{"formula": "HfNbC₂ (11-20) surface", "sg": "R-3m", "case": "4.8 Å thick layer", "xc": "DFT-PBEsol", "WF [eV]": 3.91}
{"formula": "Ag3As", "sg": "P63/mmc", "case": "(0001) surface, 4.8 Å film", "xc": "DFT-PBE", "WF [eV]": 4.39}
{"formula": "PbCrO₄ (lead(II) chromate)", "sg": "Cmmm", "case": "(010) slab, 13.4 Å thick layer", "xc": "DFT-PBEsol", "WF [eV]": 5.91}
{"formula": "ordered PdGe₀.₅Si₀.₅ (100) surface", "sg": "Pmn2₁", "case": "5.2 Å thick layer", "xc": "DFT-PBEsol", "WF [eV]": 4.62}
{"formula": "Janus PtSSe", "sg": "P3m1", "case": "sheet, 4 layers", "xc": "PBE+D3(BJ)", "remark": "doubtful", "WF [eV]": 5.59}
{"formula": "Ni (nickel)", "case": "(110) slab, 6.1 Å thick layer", "expt.": "work function = 5.04 eV (fcc, single crystal, (110) face, photoemission)", "xc": "DFT-PBEsol", "WF [eV]": 4.65}
{"formula": "InCo", "sg": "Pm-3m", "case": "(110) surface, 4.3 Å film", "xc": "DFT-PBEsol", "WF [eV]": 4.38}
{"formula": "HfSTe", "sg": "P3m1", "case": "free-standing 2D crystal, 2-layer", "xc": "DFT-PBE", "remark": "doubtful", "WF [eV]": 4.93}
{"formula": "Ca₂CuO₃ (dicalcium cuprate)", "case": "(001)-cut slab, thickness ≈ 12 Å, Sr substituted for the outermost Ca", "xc": "PBE+D3(BJ)", "WF [eV]": 2.04}
{"formula": "Ta₂O₅ (tantalum(V) oxide)", "case": "(010)-cut slab, thickness ≈ 13 Å, S substituted for the outermost O", "xc": "DFT-PBE", "WF [eV]": 4.47}
{"formula": "WNbTe4", "case": "sheet", "xc": "DFT-PBEsol", "WF [eV]": 5.00}
{"formula": "TiCo", "sg": "Pm-3m", "case": "(110) surface, 10.4 Å film", "xc": "DFT (r2SCAN)", "remark": "doubtful", "WF [eV]": 4.17}